DFT results

Formula & Space group & Theory & Result \\
\hline
scheelite-type UGeO$_4$ & - & r²SCAN+U & elastic stiffness constant C$_{16}$ 24.5 GPa \\
PtSbS & P2$_1$3 & r2SCAN & elastic stiffness constant C$_{11}$ 167 GPa; elastic stiffness constant C$_{12}$ 79.8 GPa; elastic stiffness constant C$_{44}$ 35.4 GPa \\
Pt$_5$MnMg$_4$ & P4/mmm & r2SCAN & elastic stiffness constant C$_{11}$ 251 GPa; elastic stiffness constant C$_{12}$ 67.4 GPa; elastic stiffness constant C$_{13}$ 120 GPa; elastic stiffness constant C$_{33}$ 185 GPa; elastic stiffness constant C$_{44}$ 91.3 GPa; elastic stiffness constant C$_{66}$ 64.3 GPa \\
GeSi$_{15}$ & P1 & r2SCAN & elastic stiffness constant C$_{45}$ 0.0 GPa; elastic stiffness constant C$_{46}$ 0.0 GPa; elastic stiffness constant C$_{56}$ 0.0 GPa \\
Ag3Zn2Ga2 & C2/m & r2SCAN & elastic stiffness constant C$_{11}$ 114 GPa; elastic stiffness constant C$_{12}$ 83.8 GPa; elastic stiffness constant C$_{13}$ 77.2 GPa; elastic stiffness constant C$_{22}$ 92.2 GPa; elastic stiffness constant C$_{23}$ 66.4 GPa; elastic stiffness constant C$_{33}$ 164 GPa \\
Ru2Sb3P & Pm & r2SCAN & elastic stiffness constant C$_{11}$ 259 GPa; elastic stiffness constant C$_{12}$ 87.7 GPa; elastic stiffness constant C$_{13}$ 94.0 GPa; elastic stiffness constant C$_{22}$ 228 GPa; elastic stiffness constant C$_{23}$ 39.3 GPa; elastic stiffness constant C$_{33}$ 312 GPa \\
potassium difluoroiodate (KIO$_2$F$_2$) & Pca2$_1$ & r2SCAN & elastic stiffness constant C$_{11}$ 39.2 GPa; elastic stiffness constant C$_{12}$ 18.9 GPa; elastic stiffness constant C$_{13}$ 7.3 GPa; elastic stiffness constant C$_{22}$ 34.5 GPa; elastic stiffness constant C$_{23}$ 25.2 GPa; elastic stiffness constant C$_{33}$ 36.9 GPa \\
Al$_5$Ga$_3$ & Cmmm & r2SCAN & elastic stiffness constant C$_{44}$ 21.0 GPa; elastic stiffness constant C$_{55}$ 20.6 GPa; elastic stiffness constant C$_{66}$ 21.7 GPa \\